Simulation summary

Zr3Se4Te2 (space group C2/m), sheet, 2 layers by DFT-LDA -> average DOS within approximately ±0.2 eV of the Fermi level 0.172 states/eV per atom
CdZn7S7Se (space group Pm, monoclinic), neutral S vacancy (site 7 of 7), calculated in a cell of 32 atoms by DD-RSH-CAM -> computed widest band gap in the vicinity of the Fermi level 2.706 eV, computed highest occupied to lowest unoccupied eigenvalue gap 2.706 eV
SrMgGe(001) slab (space group Pnma, orthorhombic), thickness t = 16.9 Å by HSE06 hybrid DFT -> mean nearest-neighbour (NN) spacing 2.902 Å, slab thickness between the outermost nuclei 16.18 Å, shortest nearest-neighbor distance 2.684 Å
MgCd3S2Se2 (space group Amm2), neutral S vacancy (next to 2 Cd and 2 Mg), 32-atom cell by TASK -> computed widest band gap in the vicinity of the Fermi level 2.657 eV, computed highest occupied to lowest unoccupied eigenvalue gap 2.657 eV
TlCrVI6(11-20) slab (space group P312, trigonal), thickness t = 3.5 Å by LDA+U+SOC -> largest local magnetic moment (spin contribution) 3.765 μB, maximum on-site orbital magnetic moment (absolute value) 0.070 μB
SrPbTeO6 (space group P312, trigonal), neutral O self-interstitial, 27-atom host supercell, chemical potentials taken from the elemental phases by HSE06 hybrid DFT -> formation enthalpy 1.56 eV
Mg2Sn3ZnO6 (space group Pm, monoclinic), neutral Mg vacancy (site 1 of 2), calculated in a cell of 24 atoms by optPBE-vdW (remark: doubtful) -> total magnetization of the cell 0.369 μB, largest local magnetic moment (spin contribution) 0.031 μB
Sc2PdAu (space group P4/mmm, tetragonal), Hf dopant on a Sc site, on 1 of 16 sublattice sites by DFT (PBEsol) -> average DOS within approximately ±0.4 eV of the Fermi level 0.800 states/eV per atom
NbWIr2 (space group Pmmm, orthorhombic), neutral antisite Ir on the W sublattice, 32-atom host supercell, chemical potentials taken from the elemental phases by PET-MAD-S 1.6 (machine-learned potential) -> formation enthalpy -0.15 eV
PdFeTe2(11-20) slab (space group P-3m1, trigonal), thickness t = 8.0 Å by PET-OMat-S (machine-learned potential) -> surface energy per unit area 0.24 J m⁻²
Nb6MoCr (space group I4/mmm, tetragonal) by r2SCAN meta-GGA -> average DOS within approximately ±0.4 eV of the Fermi level 1.127 states/eV per atom
NbSn2PtS8 (space group P2/m), sheet, 1 layer by r2SCAN+D3(BJ)+SOC (remark: doubtful) -> average DOS within approximately ±0.2 eV of the Fermi level 0.289 states/eV per atom